Calculated properties

r2SCAN+rVV10 run on Y8AsTe3S3 [R-3m, #166] finished: interband ε2 averaged over 800–2500 nm = 24
DFT (r2SCAN) run on Nb3W13 [Amm2, #38] finished: interband ε2 averaged over 800–2500 nm = 28
DFT (r2SCAN) run on Ti3Mn [Cmcm, #63] finished: interband ε2 averaged over 800–2500 nm = 36
DFT (r2SCAN) run on V2Re [I4/mmm, #139] finished: interband ε2 averaged over 800–2500 nm = 40